compound; symmetry; system; theory; remark; result
cuprite (Cu2O); -; Gd incorporated on the Cu sublattice, using elemental reference phases for the atomic chemical potentials; rev-vdW-DF2 with HSE06 band edges; "not converged with the cell's size; the guest's 4f shell is frozen; not checked against measurements"; "midgap formation energy -2.82 eV; defect charge state q (EF at midgap) 2 e"
zinc-blende InP; -; Pd interstitial, using elemental reference phases for the atomic chemical potentials; rev-vdW-DF2 with HSE06 band edges; "a lower state may be missing; not checked against measurements"; "midgap formation energy 0.84 eV; defect charge state q (EF at midgap) 0.00 e"
zinc-blende ZnTe; -; Al incorporated on the Zn sublattice, using elemental reference phases for the atomic chemical potentials; r²SCAN+rVV10 with HSE06 band edges; not checked against measurements; "midgap formation energy 0.41 eV; defect charge state q (EF at midgap) 1 e"
InAl7N8; No. 8; Mo interstitial, ordered alloy, elemental reference states for all atomic chemical potentials; rev-vdW-DF2 with HSE06 band edges; "a lower state may be missing; an unsure finite-size correction; not checked against measurements"; "midgap formation energy 7.27 eV; defect charge state q (EF at midgap) 2 e"
α-SnO; -; Zn incorporated on the Sn sublattice, using elemental reference phases for the atomic chemical potentials; rev-vdW-DF2 with HSE06 band edges; "an unsure finite-size correction; not checked against measurements"; "midgap formation energy 0.56 eV; defect charge state q (EF at midgap) 0.00 e"
YAl3N4; No. 8; Zn incorporated on the Y sublattice, ordered alloy, elemental reference states for all atomic chemical potentials; r²SCAN with HSE06 band edges; not checked against measurements; "midgap formation energy 2.28 eV; defect charge state q (EF at midgap) -1 e"
h-BN; P63/mmc; interstitial Na, with the pure elements as reservoirs; HSE06; "a lower state may be missing; not checked against measurements"; "midgap formation energy 1.14 eV; defect charge state q (EF at midgap) 1 e; ΔEf(q = +1) with the Fermi energy at the VBM -1.62 eV; ΔEf(q = 0) with the Fermi energy at the VBM 3.64 eV"
sinoite (Si2ON2); -; Rh incorporated on the Si sublattice, using elemental reference phases for the atomic chemical potentials; HSE06; "a hybrid suits this metal reservoir poorly; not checked against measurements"; "midgap formation energy 7.32 eV; defect charge state q (EF at midgap) -1 e; ΔEf(q = +1) with the Fermi energy at the VBM 6.51 eV; ΔEf(q = 0) with the Fermi energy at the VBM 7.86 eV; ΔEf(q = -1) with the Fermi energy at the VBM 10.62 eV; ΔEf(q = -2) with the Fermi energy at the VBM 14.78 eV"
2H-MoTe2; No. 194; P incorporated on the Mo sublattice, using elemental reference phases for the atomic chemical potentials; r²SCAN+rVV10 with HSE06 band edges; not checked against measurements; "midgap formation energy 3.06 eV; defect charge state q (EF at midgap) 0.00 e"
molybdenite (MoS2); No. 194; vanadium incorporated on the Mo sublattice, using elemental reference phases for the atomic chemical potentials; r²SCAN+rVV10 with HSE06 band edges; not checked against measurements; "midgap formation energy -0.50 eV; defect charge state q (EF at midgap) -1 e"
MgAl2O4 spinel; -; C incorporated on the O sublattice, using elemental reference phases for the atomic chemical potentials; r²SCAN with HSE06 band edges; not checked against measurements; "midgap formation energy 10.29 eV; defect charge state q (EF at midgap) 0.00 e"
α-quartz SiO2; P3221; S on O's site, with the pure elements as reservoirs; HSE06; not checked against measurements; "midgap formation energy 4.19 eV; defect charge state q (EF at midgap) 0.00 e; ΔEf(q = +1) with the Fermi energy at the VBM 2.64 eV; ΔEf(q = 0) with the Fermi energy at the VBM 4.19 eV; ΔEf(q = -2) with the Fermi energy at the VBM 19.51 eV"
cubic Y2O3; -; Cu incorporated on the Y sublattice, site 8a, first shell 6 × O at 2.28 Å on average, μi = μi(elemental); r²SCAN with HSE06 band edges; not checked against measurements; "midgap formation energy 9.07 eV; defect charge state q (EF at midgap) -1 e"
baddeleyite (ZrO2); -; K interstitial, using elemental reference phases for the atomic chemical potentials; HSE06; "a lower state may be missing; not checked against measurements"; "midgap formation energy 3.94 eV; defect charge state q (EF at midgap) 1 e; ΔEf(q = +1) with the Fermi energy at the VBM 1.31 eV; ΔEf(q = 0) with the Fermi energy at the VBM 6.17 eV"
β-Si3N4; No. 176; Pt interstitial, using elemental reference phases for the atomic chemical potentials; HSE06; "a lower state may be missing; a hybrid suits this metal reservoir poorly; not checked against measurements"; "midgap formation energy 4.18 eV; defect charge state q (EF at midgap) 0.00 e; ΔEf(q = +2) with the Fermi energy at the VBM 1.43 eV; ΔEf(q = +1) with the Fermi energy at the VBM 2.33 eV; ΔEf(q = 0) with the Fermi energy at the VBM 4.18 eV; ΔEf(q = -2) with the Fermi energy at the VBM 12.42 eV"
corundum-type Ga2O3; -; As incorporated on the Ga sublattice, using elemental reference phases for the atomic chemical potentials; r²SCAN with HSE06 band edges; not checked against measurements; "midgap formation energy 1.96 eV; defect charge state q (EF at midgap) 2 e"
Si-I; -; Ca substitutional, using elemental reference phases for the atomic chemical potentials; HSE06; "not converged with the cell's size; not checked against measurements"; "midgap formation energy 3.40 eV; defect charge state q (EF at midgap) 0.00 e; ΔEf(q = +1) with the Fermi energy at the VBM 2.95 eV; ΔEf(q = 0) with the Fermi energy at the VBM 3.40 eV; ΔEf(q = -1) with the Fermi energy at the VBM 4.00 eV; ΔEf(q = -2) with the Fermi energy at the VBM 4.92 eV"
tetragonal PbTiO3; P4mm; interstitial Cl, with the pure elements as reservoirs; rev-vdW-DF2 with HSE06 band edges; "a lower state may be missing; the guest may have taken a host atom's site; not checked against measurements"; "midgap formation energy 1.94 eV; defect charge state q (EF at midgap) -1 e"
rutile TiO2; No. 136; B incorporated on the Ti sublattice, using elemental reference phases for the atomic chemical potentials; rev-vdW-DF2 with HSE06 band edges; not checked against measurements; "midgap formation energy 3.94 eV; defect charge state q (EF at midgap) -1 e"
monoclinic HfO2; P21/c; Er on Hf's site, with the pure elements as reservoirs; rev-vdW-DF2 with HSE06 band edges; "the guest's 4f shell is frozen; not checked against measurements"; "midgap formation energy 0.87 eV; defect charge state q (EF at midgap) -1 e"
CuAu-ordered GaAlAs2; P-4m2; Sc on Ga's site, an ordered alloy, with the pure elements as reservoirs; r²SCAN with HSE06 band edges; not checked against measurements; "midgap formation energy -0.79 eV; defect charge state q (EF at midgap) 0.00 e"
tetragonal perovskite BaTiO3; -; Ta incorporated on the Ti sublattice, using elemental reference phases for the atomic chemical potentials; r²SCAN with HSE06 band edges; "the perfect host is probably unstable at 0 K; not checked against measurements"; "midgap formation energy -0.88 eV; defect charge state q (EF at midgap) 1 e"
HfZrO4; No. 65; H interstitial, using elemental reference phases for the atomic chemical potentials; r²SCAN with HSE06 band edges; "a lower state may be missing; not checked against measurements"; "midgap formation energy -0.05 eV; defect charge state q (EF at midgap) 1 e"
ZnInGaO4; No. 160; Ce incorporated on the Ga sublattice, using elemental reference phases for the atomic chemical potentials; rev-vdW-DF2 with HSE06 band edges; not checked against measurements; "midgap formation energy -3.20 eV; defect charge state q (EF at midgap) 1 e"
zinc-blende InAs; -; H interstitial, using elemental reference phases for the atomic chemical potentials; rev-vdW-DF2 with HSE06 band edges; not checked against measurements; "midgap formation energy 0.76 eV; defect charge state q (EF at midgap) 1 e"
periclase (MgO); -; Cu interstitial, using elemental reference phases for the atomic chemical potentials; r²SCAN with HSE06 band edges; "a lower state may be missing; not checked against measurements"; "midgap formation energy 6.90 eV; defect charge state q (EF at midgap) 1 e"
Pb2ZrTiO6; No. 160; Sb incorporated on the Ti sublattice, using elemental reference phases for the atomic chemical potentials; rev-vdW-DF2 with HSE06 band edges; not checked against measurements; "midgap formation energy 5.30 eV; defect charge state q (EF at midgap) 1 e"
β-MoSi2; P6222; Ge on Si's site, with the pure elements as reservoirs; rev-vdW-DF2 with HSE06 band edges; "an unsure finite-size correction; not checked against measurements"; "midgap formation energy 0.69 eV; defect charge state q (EF at midgap) 0.00 e"
cristobalite-like GeSe2; No. 122; B incorporated on the Ge sublattice, using elemental reference phases for the atomic chemical potentials; r²SCAN+rVV10 with HSE06 band edges; not checked against measurements; "midgap formation energy 0.59 eV; defect charge state q (EF at midgap) -1 e"
zinc-blende CdS; -; O incorporated on the S sublattice, using elemental reference phases for the atomic chemical potentials; HSE06; not checked against measurements; "midgap formation energy -0.05 eV; defect charge state q (EF at midgap) 0.00 e; ΔEf(q = 0) with the Fermi energy at the VBM -0.05 eV"
zinc-blende AlSb; -; Hf incorporated on the Al sublattice, using elemental reference phases for the atomic chemical potentials; HSE06; "a hybrid suits this metal reservoir poorly; not checked against measurements"; "midgap formation energy 1.62 eV; defect charge state q (EF at midgap) 1 e; ΔEf(q = +1) with the Fermi energy at the VBM 0.74 eV; ΔEf(q = 0) with the Fermi energy at the VBM 1.81 eV; ΔEf(q = -1) with the Fermi energy at the VBM 3.41 eV"
zinc-blende AlAs; -; Ge incorporated on the Al sublattice, using elemental reference phases for the atomic chemical potentials; HSE06; not checked against measurements; "midgap formation energy 1.42 eV; defect charge state q (EF at midgap) 1 e; ΔEf(q = +1) with the Fermi energy at the VBM 0.37 eV; ΔEf(q = 0) with the Fermi energy at the VBM 2.22 eV"